Simulation summary

crystal	case	theory	remark	total electron-impact ionization cross section at 12 eV [Å²]	total electron-impact ionization cross section at 15 eV [Å²]	total electron-impact ionization cross section at 20 eV [Å²]	total electron-impact ionization cross section at 30 eV [Å²]	total electron-impact ionization cross section at 50 eV [Å²]	total electron-impact ionization cross section at 70 eV [Å²]
gaseous B(SiH3)Cl2	name: dichloro(silyl)borane	binary-encounter-Bethe (BEB) theory on Hartree-Fock orbitals with an ωB97M-V threshold	not checked against measurements	0.197	1.33	4.32	8.43	11.5	11.9
gaseous ZrH3(SH)	name: trihydrido(sulfanyl)zirconium	binary-encounter-Bethe (BEB) theory on Hartree-Fock orbitals with an ωB97M-V threshold	not checked against measurements; Hartree-Fock's electronic state may differ from DFT's	0.303	2.04	4.73	7.72	9.56	9.69
gaseous AlF2Br	name: bromodifluoroaluminium	binary-encounter-Bethe (BEB) theory on Hartree-Fock orbitals with an ωB97M-V threshold	not checked against measurements	0.0301	0.728	2.19	4.66	6.81	7.41
gaseous PtOCl	name: chlorooxoplatinum	binary-encounter-Bethe (BEB) theory on Hartree-Fock orbitals with an ωB97M-V threshold	not checked against measurements; its ionization threshold is unsure; Hartree-Fock's electronic state may differ from DFT's; a ground state's spin is unsure; spin-contaminated	0.183	1.03	3.04	5.95	8.50	9.18
gaseous SiH3(OCH2CF3)	name: (2,2,2-trifluoroethoxy)silane	binary-encounter-Bethe (BEB) theory on Hartree-Fock orbitals with an ωB97M-V threshold	not checked against measurements	0.0803	0.573	2.12	5.66	9.37	10.7
gaseous nBuOH	name: 1-butanol	binary-encounter-Bethe (BEB) theory on Hartree-Fock orbitals with an ωB97M-V threshold	not checked against measurements	0.155	1.04	3.56	7.68	11.4	12.3
gaseous HSO2	name: hydridodioxosulfur	binary-encounter-Bethe (BEB) theory on Hartree-Fock orbitals with an ωB97M-V threshold	not checked against measurements	0.0598	0.291	1.14	2.89	4.67	5.30
gaseous RuFCl2	name: dichlorofluororuthenium	binary-encounter-Bethe (BEB) theory on Hartree-Fock orbitals with an ωB97M-V threshold	not checked against measurements; Hartree-Fock's electronic state may differ from DFT's	0.0981	0.909	3.18	6.66	9.77	10.6
gaseous GaH3(CO)	name: carbonyltrihydridogallium	binary-encounter-Bethe (BEB) theory on Hartree-Fock orbitals with an ωB97M-V threshold	not checked against measurements	0.327	1.16	2.52	4.65	6.41	6.84
gaseous HNO	name: nitroxyl	binary-encounter-Bethe (BEB) theory on Hartree-Fock orbitals with an ωB97M-V threshold	not checked against measurements	0.114	0.344	0.802	1.81	2.87	3.26
gaseous InFBr2	name: dibromofluoroindium	binary-encounter-Bethe (BEB) theory on Hartree-Fock orbitals with an ωB97M-V threshold	not checked against measurements	0.114	1.65	4.40	7.86	10.8	11.5
gaseous YCl3(C2H4)	name: trichloro(ethylene)yttrium	binary-encounter-Bethe (BEB) theory on Hartree-Fock orbitals with an ωB97M-V threshold	not checked against measurements; Hartree-Fock's electronic state may differ from DFT's	0.102	2.39	6.67	12.3	16.8	17.7